magnesium aluminum boride (MgAlB4) (P6/mmm, #191)
functional: WC
density of states within about 0.2 eV of the Fermi level: 0.114 states/eV per atom

Hf-Pd-Ni-Al compound HfPdNiAl (P-3m1, #164)
functional: LDA
density of states within about 0.2 eV of the Fermi level: 0.552 states/eV per atom

B2 RhIn, under uniaxial strain of +1.5% in the [111] direction
functional: HSE06
density of states within about 0.2 eV of the Fermi level: 0.346 states/eV per atom
mean Fermi velocity: 7.684 10⁵ m/s

In4AlN3Sb2 (Cm, #8)
functional: HSE06
density of states within about 0.2 eV of the Fermi level: 0.118 states/eV per atom

Ir-Al compound IrAl2 (Fm-3m, #225), under uniaxial strain of -2% in the [111] direction
functional: LDA
density of states within about 0.2 eV of the Fermi level: 0.406 states/eV per atom
mean Fermi velocity: 8.609 10⁵ m/s
energy relative to the unstrained cell: 3.035 meV/atom
uniaxial stress, positive in tension: -2.898 GPa

Hf3TiN2 (Amm2), +1% biaxial strain in the (001) plane, other dimensions held
functional: r2SCAN
density of states within about 0.2 eV of the Fermi level: 0.428 states/eV per atom
energy relative to the unstrained cell: 4.515 meV/atom
mean in-plane stress, positive in tension: 5.046 GPa

TiVCSi (P-3m1, #164)
functional: LDA (VWN)
density of states within about 0.2 eV of the Fermi level: 0.448 states/eV per atom

Nb-Pt-Co compound Nb2PtCo3 (R-3m, #166), under uniaxial strain of -1% in the [1-100] direction
functional: MS1
density of states within about 0.2 eV of the Fermi level: 1.137 states/eV per atom

Ni-In compound Ni3In2 (P-3m1, #164), using the Au3In2 cell parameters
functional: r2SCAN
density of states within about 0.2 eV of the Fermi level: 0.761 states/eV per atom
spin polarisation near the Fermi level: -29.27 %
largest spin moment on one atom: 0.925 μB

V2CSb (P63/mmc, #194), under biaxial strain of +4.5% in the (0001) plane, other dimensions fixed
functional: r2SCAN+D3(BJ)-ATM
density of states within about 0.2 eV of the Fermi level: 0.918 states/eV per atom
energy relative to the unstrained cell: 62.14 meV/atom
mean in-plane stress, positive in tension: 15.13 GPa

MnCu5P (P4/mmm)
functional: WC
density of states within about 0.2 eV of the Fermi level: 0.478 states/eV per atom
spin polarisation near the Fermi level: -22.92 %
largest spin moment on one atom: 3.640 μB

Ti-W compound Ti5W (P6/mmm, #191)
functional: PBEsol
density of states within about 0.2 eV of the Fermi level: 1.080 states/eV per atom

Pd3In (Pm-3m)
functional: HSE06
density of states within about 0.2 eV of the Fermi level: 0.417 states/eV per atom
mean Fermi velocity: 6.504 10⁵ m/s

thallium silver antimonide (Tl2AgSb) (Amm2, #38), at 0.5 GPa
functional: PBEsol
density of states within about 0.2 eV of the Fermi level: 0.331 states/eV per atom
mean Fermi velocity: 8.113 10⁵ m/s

samarium cobalt silicide (SmCoSi) (P4/nmm, #129)
functional: PBEsol+SOC
density of states within about 0.2 eV of the Fermi level: 3.196 states/eV per atom
largest spin moment on one atom: 5.435 μB
largest orbital moment on one atom, in size: 1.700 μB

zinc lead tin telluride (ZnPb2SnTe4) (P2/m, #10)
functional: vdW-DF-cx
density of states within about 0.2 eV of the Fermi level: 0.171 states/eV per atom